Simulation summary

When an H atom (neighbours Ga at 1.58 Å (which has 3 O), Ga at 1.73 Å (5 O); nearest O at 2.46 and 2.48 Å) at an O vacancy holding one H (charge 0; as H on metal; the missing O was bonded to 3 Ga; nearest metals Ga at 2.2 Å, Ga at 2.4 Å, Ga at 2.6 Å, Ga at 3.1 Å and Ga at 3.3 Å) in am-Ga2O3 is calculated with DFT-r2SCAN (remark: not checked against measurements; a learned potential made the glass; this form is never the stable one in HSE06), the ¹H a_iso is 11.5 MHz, the ¹H hyperfine coupling tensor principal component (smallest in magnitude) is 10.2 MHz, the ¹H HFCC (intermediate-magnitude principal component) is 11.1 MHz and the principal value of A(¹H) with the largest magnitude is 13.2 MHz.
When a shorted capacitor of wurtzite GaN (0001) between N-ended TaN(111) electrodes (8 cation planes thick, rock-salt TaN strained to fit the film, abrupt single-domain model) is calculated with r2SCAN+rVV10 (remark: not checked against measurements; an electrode reconstructed), the polarization along the film normal for the mid-film geometry at zero electric field, with respect to the layered hexagonal structure is 133.1 μC/cm2, the D at the film center is 132.2 μC/cm2 and the strain normal to the interface at the film's mid-thickness, taking bulk with the same in-plane lattice as zero is -0.1 %.
We ran DFT-PBEsol on wz-Ga0.75Sc0.25N with a cation-site B concentration of 2.08% (cell relaxed to zero stress, single Ga35Sc12BN48 SQS, all units switched together via the layered hexagonal phase) (remark: not checked against measurements) and found that its polarization switching barrier is 244.7 meV per formula unit and its energy of the switched state referenced to the as-built state, dopants staying on the same sites is -0.6 meV per formula unit.
When interstitial molecular O2 in amorphous In-Ga-Zn-O with In:Ga:Zn of 1:3:6 (site: beside a void, form at q = 0: triplet O2, metal bonds: none on either O, EC − EF = 0 eV, reference: O2(g)) is calculated with DFT-r2SCAN (remark: a learned potential made the glass; not checked against measurements, and a related check on crystals missed; without dispersion; one site in one model), the energy of formation for charge state 0 is -0.14 eV, the energy of formation for charge state -1 is -0.49 eV and the energy of formation for charge state -2 is -0.91 eV.
When the gas-phase DEA channel YCl3(CO) + e⁻ → YCl3⁻ + CO is calculated with CCSD(T)//ωB97X-D3(BJ) (remark: not checked against measurements), the thermochemical threshold at 0 K is -0.94 eV.
When an In atom (bonded to 5 O; 3.03 Å from the defect) at interstitial H (charge -1; as H on metal; nearest metals Zn at 1.7 Å, Ga at 1.9 Å, In at 3.0 Å, In at 3.3 Å and Zn at 3.4 Å) in amorphous InGaZnO4 is calculated with LAK on r2SCAN geometries (remark: such values missed their lab check, which had only other elements; a learned potential made the glass; usually not the lowest form at this charge), the ¹¹⁵In NQCC (C_Q) is 208 MHz.
When the gas-phase dissociation GeMe(NH2)2 → GeMe(NH2) + NH2 is calculated with ωB97M-V//ωB97X-D3(BJ) (remark: not checked against measurements), the BDE(0 K) is 1.83 eV.
We ran DFT-HSE06 on the (B_{Si}–Ge_{Si}) defect complex in α-quartz silicon(IV) oxide (P3221, #154) (charge +1, spin 1, about C1 symmetry, nucleus: Si with 4 O at 1.59 to 1.69 Å, 1.69 Å from the atom with the most spin) (remark: HSE06, which gave the structure, may spread the hole too far) and found that its integrated spin magnetization in the atom's Voronoi volume is -0.008 electrons, its spin-up minus spin-down s occupation in the atom's PAW sphere is -0.003 electrons, its local p-channel spin population (PAW-sphere projection) is -0.007 electrons and its Nd↑ − Nd↓ in the atom's PAW sphere is -0.002 electrons.
When the reaction (CH3)3CNH2* → CH3C(CH2)(CH3)NH2* + H* on N/Ti-terminated TiN(100) is calculated with RPBE//rev-vdW-DF2, the energy barrier for the surface reaction from the adsorbed initial state is 1.60 eV and the transition-state energy relative to the gas-phase reactant is 1.50 eV.
When the reaction H* + H* → H2(g) (recombinative desorption) at two bonded surface atoms (Al-H and N-H) on otherwise adsorbate-free GaN(10-10) surface (surface supercell of 1.32 nm²) is calculated with r2SCAN+rVV10 (remark: this method missed its lab check on barriers), the Ea is 1.90 eV and the reverse reaction barrier relative to the adsorbed product state is 0.44 eV.
When the reaction Si-C + HF → Si-F + H-C of one molecule with one Si-C bond in a-SiCN:H with 39 at.% H (modeled as Si36N22C28H54) (a single 1.92 Å bond, picked for its low TS energy, between the attacked Si (bound to 2 N, 2 C) and the leaving C (bound to 1 H, 3 Si, angles to the bond 93°, 102°, 146°)) is calculated with r2SCAN+rVV10 (remark: not checked against measurements; the glass is a bond-switching model), the initial-state energy (molecule next to the bond) referenced to the free gas and the bare glass is -0.38 eV.
We ran PBEsol on r2SCAN+rVV10 geometries on a shorted capacitor of polar (Pca21) Hf0.5Zr0.5O2 (001) between Ti-ended TiN(111) electrodes (8 cation planes thick, ordered alloy, rock-salt TiN strained to fit the film, abrupt single-domain model, polarization counted from cubic fluorite, polarized from bottom to top, with one O moved from the film's outermost layer into the electrode at the bottom interface, one per 79 Å², neutral cell) (remark: not checked against measurements; an electrode reconstructed; the vacancy moved or changed its form; the defect is spread over several sites; an unfinished lab check has two electrodes in the wrong order; the film became distorted at an interface) and found that its energy to remove that O from the film and insert it into the electrode is 0.45 eV.
We ran r2SCAN+rVV10 on rev-vdW-DF2 geometries on an ordered monolayer of the carboxylic acid C13H26O2 (R-COOH → RCOO* + ½ H2, R = dodecyl) on bare Mo(110) surface (packing density 4.77 molecules/nm², 1 per supercell) (remark: this kind of calculation missed its lab check; such changes were mostly too negative; a carboxylate has bent over, and binds through its carbon too) and found that its work-function modification Δϕ due to the coating is -0.94 eV.
We ran LC-ωPBE-D3(BJ)/SMD//B3LYP-D4 with no outer waters on the aqueous conversion of [MoO(NH3)(OH)3(H2O)] (distorted octahedral, doublet) to [MoO(NH3)(OH)3] (trigonal bipyramidal, doublet) (water in the balanced reaction taken as liquid) (remark: not checked against measurements) and found that its standard Gibbs energy change at 25 °C is -7.7 kJ/mol.
When the Ag_Cu-O_i pair in Cu (copper) (Fm-3m, #225) (108-site supercell, pair separation 2.26 Å, 4 common host neighbors, O coordinated by 5 Cu) is calculated with PBEsol on rescaled r2SCAN geometries (remark: not checked against measurements), the binding energy of the complex (positive if association is favoured) is -0.272 eV.
When a vacuum-separated Hf0.5Zr0.5O2 (001) slab containing 6 cation planes and constructed from the non-centrosymmetric orthorhombic structure (space group Pca2_1) (polar c axis, layer-by-layer Hf/Zr ordering, coverage of 4 H2O on each face with 1 H⁺ relocated from the positive to the negative face, both per 26 Å²) is calculated with HSE06 on r2SCAN+rVV10 geometries (remark: not checked against measurements; some molecules are loosely bound and turn easily; sensitive to the arrangement of H), the ΔE_vac (P+ surface minus P− surface) is -0.05 eV.
When a surface Mg atom (bonded to 5 O; 2.2 Å below the adsorbate-free surface's top heavy atom) beside intact adsorbed Si2Cl6 on bare MgO(100) (coverage 0.71 per nm²) is calculated with PBEsol ΔSCF on r2SCAN+rVV10 geometries (remark: its lab check passed, but had no case like this; a bond of the surface opens), the ΔEB(Mg 2p3/2) relative to the substrate line is 0.44 eV.
We ran ωB97M-V//ωB97X-D3(BJ) on gaseous HfHCl2⁺ (cation of: dichlorohydridohafnium) and found that its spin multiplicity of the ground state is 1.
We ran DD-RSH-CAM on P_{F} in CaF2 (calcium difluoride) (Fm-3m, #225) (remark: the host's gap may be too wide) and found that its acceptor ionization energy (0/1-) is 8.70 eV, its trap depth Ec − Et (0/1-) is 4.65 eV, its trap level Et − Ev (1-/2-) is 9.97 eV and its trap depth Ec − Et (1-/2-) is 3.38 eV.
We ran HISS on a Si dangling bond (backed by two N and one O) with added Cl near the interface of Si4O5N2 on Si(001) (1.9 angstroms inside the Si4O5N2 (amorphous) from interface 1) (remark: one site in one model; the site was built around H, so may be tight; a lower structure may be missing; not checked against measurements) and found that its passivation reaction energy ΔEr (products minus reactants, Cl2 molecules as the atom reservoir, EF at mid-gap of Si) is -2.61 eV and its passivation energy with HCl, releasing 1/2 H2 (negative if exothermic, Fermi level at Si midgap) is -1.59 eV.
We ran detailed balance with unit sticking on rev-vdW-DF2 on surface-bound SiBr3N(CH3)2 on (10-11)-oriented hexagonal MoSi2 with silicon termination (remark: this method missed its lab check on binding energies) and found that its lg(k_des/s⁻¹) at T = 200 °C is 11.0, its lg(k_des/s⁻¹) at T = 300 °C is 12.2 and its lg(k_des/s⁻¹) at T = 400 °C is 13.0.
We ran transition-state theory on r2SCAN+rVV10 on (benzene)(1,3-cyclohexadiene)ruthenium adsorbed on clean Pt(111) surface (A = 1.07 nm², P = 10 Pa) (remark: a lower, reacted state exists; its electronic state is in doubt) and found that its log10(equilibrium coverage) of the molecularly adsorbed species at 250 °C, as a fraction of sites and with reactions neglected is 0.0.
We ran DFT-PBEsol on polar orthorhombic (Pca21) ZrO2 with Gd on 6.25% of the cation sites and compensating vacancies on 1.56% of the O sites (clamped to the polar phase's (111) plane at +2% biaxial strain, in its own lowest orientation, one quasi-random Zr30Gd2O63 cell) (remark: not checked against measurements) and found that its smallest pseudocubic lattice constant is 5.117 Å, its intermediate edge length of the pseudocubic cell is 5.148 Å and its pseudocubic long-axis length is 5.301 Å.
We ran rev-vdW-DF2 on NO substituting for S in freestanding monolayer 2H-MoS2 (remark: the same atoms are lower as another defect; such values missed their lab check) and found that its trap level Et − Ev (1+/0) is -0.20 eV, its donor ionization energy (1+/0) is 1.93 eV, its defect level ε(+1/0) with respect to the vacuum level is -6.36 eV, its acceptor ionization energy (0/1-) is 0.97 eV, its trap depth Ec − Et (0/1-) is 0.75 eV and its defect level ε(0/-1) with respect to the vacuum level is -5.19 eV.